{"formula": "C₆H₁₆Cu₂N₂O₁₂", "sg": "P1̄", "case": "at p = 1.5 GPa", "xc": "MACE-MPA-0+D3(BJ) (machine-learned potential)", "lowest optical phonon at the zone centre (negative if imaginary) [cm⁻¹]": 43.27}